| Formula | Case | Theory | Remark | Result |
|---|---|---|---|---|
| CH3CH(ads) → CH3C(ads) + H(ads) on Al-terminated RuAl(100) | - | optB88-vdW//rev-vdW-DF2 | not checked against measurements | ΔE_r (each adsorbed species calculated separately) 0.76 eV |
| *Ir(CH2CHCH2)2 + *O → *Ir(CH2CHCH2)(CH2CHCH) + *OH on Ir(111) | - | r2SCAN+rVV10//rev-vdW-DF2 | this method puts whole depositions too far uphill | ΔE_r (each adsorbed species calculated separately) -0.18 eV |
| W(110) clean surface | reaction F* + BF2* → BF3 (ligand's removal by a reducing agent's fragment; following BF3 → BF2* + F*; the grafted B is bonded to two W of the surface), surface cell area 1.13 nm² | r2SCAN+rVV10 | not checked against measurements | reaction energy to the separated products 0.80 eV; surface reaction energy excluding product desorption -0.11 eV; desorption energy E_des (gaseous product) 0.92 eV |
| bare Mo(110) | reaction [C4H9S]* + GaCl3 → Cl* + [C4H9S]GaCl2* at a full inhibitor layer of butanethiol (bound by BuSH → C4H9S* + ½ H2; 5.9 per nm²), less one molecule per cell,, 1.54 nm² cell | optB88-vdW//r2SCAN+rVV10 | not checked against measurements; other bonds change too | reaction energy from the separated reactants to the adsorbed products -2.82 eV; overall reaction energy, separated reactants to separated products 0.45 eV |